Relaxed structures from a DFT study of N on O's site next to a vacancy of Zn in ZnO (P63mc)

They can include metastable forms, forms that only their symmetry keeps from distorting, and reference structures, such as a clean host or a free molecule. Many lattices were held, and may come from another functional. Learned potentials proposed many of the starting structures, and made any amorphous part.

A supercell with the defect (1 N, 35 O and 35 Zn atoms, charge +1, net moment 2 μB), relaxed in r2SCAN:
71
Lattice="1.6177 -8.4059 -5.2115 -1.6177 8.4059 -5.2115 9.7063 0 -5.2115" pbc="T T T"
O 8.109 -0.922 -13.662
Zn 9.674 -1.887 -12.989
Zn 8.084 0.949 -13.039
O 8.134 -4.67 -11.079
N 6.279 -1.915 -11.101
O 8.077 0.922 -11.066
O 4.853 1.055 -11.147
O 8.142 6.537 -11.052
O 9.596 -1.855 -11.028
O 6.527 3.737 -11.043
O 5.11 -1.667 -10.768
Zn 6.423 1.834 -10.452
Zn 6.515 -3.915 -10.387
Zn 9.7 -3.717 -10.393
Zn 8.009 -0.892 -10.399
Zn 3.296 1.831 -10.435
Zn 4.881 4.601 -10.43
Zn 8.096 4.675 -10.402
Zn 1.33 -0.714 -10.272
O 8.116 -6.528 -8.476
O 6.491 -3.768 -8.455
O 8.073 -0.951 -8.453
O 3.225 1.877 -8.46
O 6.494 1.872 -8.475
O 3.231 -3.738 -8.407
O 9.716 -3.728 -8.428
O 1.604 -0.934 -8.402
O 0.011 1.879 -8.436
O 1.625 4.681 -8.412
O 4.864 4.657 -8.439
O 8.1 4.685 -8.438
Zn 4.83 6.555 -8.062
O 4.843 -0.956 -7.879
Zn 4.866 0.95 -7.89
Zn 6.48 -7.479 -7.828
Zn 1.587 -4.683 -7.79
Zn 4.888 -4.692 -7.771
Zn 8.113 -4.699 -7.79
Zn 3.204 -1.883 -7.754
Zn 6.482 -1.916 -7.806
Zn 9.697 -1.87 -7.82
Zn 8.076 0.926 -7.825
Zn 1.636 0.975 -7.791
Zn 0.001 3.749 -7.813
Zn 3.248 3.729 -7.839
Zn 6.488 3.718 -7.842
O 8.127 0.916 -5.852
O 4.884 1.038 -5.868
O 3.253 3.71 -5.858
O 3.229 -7.432 -5.843
O 1.592 -4.655 -5.829
O 4.844 -4.662 -5.821
O 6.553 -1.942 -5.792
O 1.587 0.962 -5.83
O 0.021 3.759 -5.831
O 3.129 -1.882 -5.693
Zn 4.889 -0.899 -5.546
Zn 1.594 -6.495 -5.194
Zn 3.231 -3.792 -5.223
Zn 1.494 -0.892 -5.234
Zn 8.09 -0.938 -5.227
Zn 3.257 1.801 -5.211
Zn -0.052 1.861 -5.205
Zn 6.511 1.857 -5.22
Zn 1.661 4.332 -5.064
O 4.894 -0.87 -3.432
O 3.215 1.886 -3.257
Zn 3.273 -1.811 -3.205
O 1.588 -0.904 -3.219
O -0.012 1.876 -3.238
Zn 1.62 0.968 -2.611

A supercell with the defect (1 N, 35 O and 35 Zn atoms, charge +1, net moment 2 μB), relaxed in HSE06:
71
Lattice="1.6177 -8.4059 -5.2115 -1.6177 8.4059 -5.2115 9.7063 0 -5.2115" pbc="T T T"
O 8.112 -0.922 -13.665
Zn 9.674 -1.888 -12.991
Zn 8.087 0.949 -13.04
O 8.127 -4.67 -11.075
N 6.268 -1.906 -11.094
O 8.077 0.925 -11.066
O 4.851 1.069 -11.148
O 9.599 -1.856 -11.029
O 6.526 3.742 -11.043
O 8.148 6.539 -11.049
O 5.107 -1.672 -10.782
Zn 6.423 1.84 -10.453
Zn 6.506 -3.929 -10.379
Zn 9.696 -3.719 -10.394
Zn 8.026 -0.884 -10.393
Zn 3.294 1.834 -10.435
Zn 4.879 4.602 -10.432
Zn 8.096 4.675 -10.401
Zn 1.337 -0.717 -10.27
O 8.12 -6.527 -8.476
O 3.226 1.876 -8.458
O 6.492 1.871 -8.472
O 6.49 -3.769 -8.449
O 3.229 -3.738 -8.407
O 9.718 -3.728 -8.428
O 8.076 -0.952 -8.448
O 1.607 -0.937 -8.402
O 0.013 1.879 -8.437
O 1.625 4.684 -8.414
O 4.862 4.657 -8.439
O 8.097 4.683 -8.436
Zn 4.83 6.558 -8.088
O 4.844 -0.958 -7.874
Zn 4.865 0.947 -7.887
Zn 6.481 -7.472 -7.828
Zn 1.585 -4.683 -7.79
Zn 4.886 -4.693 -7.769
Zn 8.115 -4.699 -7.791
Zn 3.21 -1.884 -7.754
Zn 6.484 -1.915 -7.802
Zn 9.702 -1.871 -7.819
Zn 8.076 0.928 -7.827
Zn 1.636 0.973 -7.793
Zn 0.004 3.749 -7.814
Zn 3.246 3.73 -7.84
Zn 6.484 3.718 -7.839
O 8.127 0.917 -5.852
O 4.883 1.036 -5.865
O 3.246 3.707 -5.857
O 3.229 -7.437 -5.841
O 1.589 -4.656 -5.829
O 4.841 -4.66 -5.82
O 6.554 -1.939 -5.787
O 1.586 0.959 -5.831
O 0.02 3.758 -5.829
O 3.131 -1.883 -5.689
Zn 4.89 -0.898 -5.551
Zn 1.596 -6.495 -5.198
Zn 3.227 -3.794 -5.223
Zn 1.497 -0.893 -5.237
Zn 8.095 -0.936 -5.232
Zn 3.256 1.798 -5.213
Zn -0.052 1.859 -5.207
Zn 6.511 1.855 -5.221
Zn 1.658 4.324 -5.059
O 4.892 -0.867 -3.43
O 3.211 1.887 -3.259
Zn 3.274 -1.809 -3.218
O 1.591 -0.905 -3.223
O -0.01 1.876 -3.238
Zn 1.62 0.965 -2.611

A supercell with the defect (1 N, 35 O and 35 Zn atoms, charge +1, net moment 2 μB), relaxed in PBEsol:
71
Lattice="1.6177 -8.4059 -5.2115 -1.6177 8.4059 -5.2115 9.7063 0 -5.2115" pbc="T T T"
O 8.112 -0.923 -13.663
Zn 9.677 -1.891 -12.99
Zn 8.084 0.947 -13.038
O 4.848 1.061 -11.151
O 8.132 -4.671 -11.08
N 6.303 -1.915 -11.1
O 8.072 0.919 -11.066
O 8.133 6.535 -11.055
O 9.608 -1.857 -11.03
O 6.522 3.738 -11.045
O 5.152 -1.592 -10.752
Zn 6.419 1.836 -10.453
Zn 6.517 -3.892 -10.395
Zn 9.699 -3.718 -10.391
Zn 8.016 -0.902 -10.405
Zn 3.294 1.837 -10.434
Zn 4.879 4.606 -10.428
Zn 8.092 4.673 -10.402
Zn 1.303 -0.705 -10.264
O 8.115 -6.531 -8.476
O 6.49 -3.769 -8.459
O 8.075 -0.953 -8.457
O 3.225 1.876 -8.461
O 6.489 1.869 -8.477
O 3.229 -3.744 -8.403
O 9.713 -3.73 -8.428
O 1.605 -0.935 -8.401
O 0.009 1.877 -8.438
O 1.622 4.678 -8.416
O 4.864 4.655 -8.438
O 8.098 4.681 -8.439
Zn 4.839 6.551 -8.033
O 4.846 -0.957 -7.895
Zn 4.863 0.947 -7.884
Zn 6.479 -7.479 -7.831
Zn 1.584 -4.687 -7.788
Zn 4.891 -4.694 -7.771
Zn 8.109 -4.7 -7.792
Zn 3.211 -1.885 -7.764
Zn 6.485 -1.917 -7.806
Zn 9.699 -1.871 -7.822
Zn 8.072 0.923 -7.828
Zn 1.634 0.974 -7.792
Zn 0 3.746 -7.815
Zn 3.246 3.729 -7.842
Zn 6.486 3.714 -7.842
O 8.121 0.917 -5.855
O 4.881 1.033 -5.865
O 3.254 3.718 -5.86
O 3.229 -7.43 -5.843
O 1.59 -4.657 -5.828
O 4.844 -4.66 -5.822
O 6.549 -1.94 -5.797
O 1.589 0.964 -5.831
O 0.011 3.749 -5.833
O 3.136 -1.881 -5.702
Zn 4.892 -0.901 -5.534
Zn 1.59 -6.496 -5.196
Zn 3.229 -3.79 -5.226
Zn 1.503 -0.891 -5.236
Zn 8.084 -0.936 -5.225
Zn 3.257 1.808 -5.212
Zn -0.056 1.851 -5.204
Zn 6.507 1.859 -5.219
Zn 1.652 4.296 -5.053
O 4.901 -0.875 -3.422
O 3.214 1.883 -3.258
Zn 3.276 -1.812 -3.212
O 1.59 -0.905 -3.222
O -0.014 1.872 -3.237
Zn 1.619 0.965 -2.611

A supercell with the defect (1 N, 35 O and 35 Zn atoms, charge +1, net moment 2 μB), relaxed in RPBE:
71
Lattice="1.6177 -8.4059 -5.2115 -1.6177 8.4059 -5.2115 9.7063 0 -5.2115" pbc="T T T"
O 8.115 -0.923 -13.662
Zn 9.695 -1.873 -12.974
Zn 8.089 0.956 -13.049
O 8.127 -4.667 -11.074
N 6.163 -1.92 -11.095
O 8.069 0.925 -11.072
O 4.853 0.952 -11.093
O 8.151 6.525 -11.055
O 9.567 -1.839 -11.006
O 6.521 3.732 -11.039
O 4.955 -1.695 -10.857
Zn 6.52 -3.88 -10.372
Zn 9.707 -3.715 -10.4
Zn 7.929 -0.897 -10.407
Zn 3.313 1.826 -10.426
Zn 6.408 1.828 -10.444
Zn 4.879 4.623 -10.44
Zn 8.1 4.666 -10.389
Zn 1.398 -0.754 -10.303
O 8.107 -6.532 -8.489
O 8.072 -0.946 -8.457
O 3.224 1.879 -8.451
O 6.5 1.881 -8.467
O 6.497 -3.759 -8.437
O 3.242 -3.722 -8.421
O 9.722 -3.735 -8.431
O 1.617 -0.943 -8.416
O 0.023 1.877 -8.437
O 1.639 4.705 -8.367
O 4.875 4.673 -8.446
O 8.111 4.693 -8.423
O 4.848 -0.958 -8.261
Zn 4.855 6.558 -7.996
Zn 4.87 0.909 -7.931
Zn 6.486 -7.453 -7.787
Zn 1.613 -4.667 -7.784
Zn 4.88 -4.68 -7.771
Zn 8.117 -4.699 -7.794
Zn 3.258 -1.851 -7.784
Zn 6.444 -1.881 -7.824
Zn 9.682 -1.875 -7.825
Zn 8.086 0.931 -7.827
Zn 1.641 0.955 -7.784
Zn 0.008 3.743 -7.813
Zn 3.271 3.725 -7.838
Zn 6.494 3.725 -7.841
O 3.257 -7.446 -5.854
O 4.884 0.982 -5.906
O 3.27 3.706 -5.857
O 4.841 -4.666 -5.809
O 1.62 -4.641 -5.814
O 3.154 -1.859 -5.754
O 6.516 -1.908 -5.817
O 1.589 0.944 -5.816
O 8.139 0.92 -5.849
O 0.035 3.775 -5.831
Zn 4.872 -0.904 -5.403
Zn 1.623 -6.499 -5.202
Zn 3.248 -3.744 -5.185
Zn 1.507 -0.918 -5.204
Zn 8.098 -0.943 -5.233
Zn 3.267 1.8 -5.227
Zn 6.501 1.847 -5.242
Zn -0.049 1.867 -5.212
Zn 1.681 4.411 -5.096
O 4.893 -0.871 -3.361
O 3.239 1.889 -3.263
O 1.603 -0.913 -3.181
O -0.004 1.887 -3.238
Zn 3.284 -1.796 -2.98
Zn 1.63 0.984 -2.623
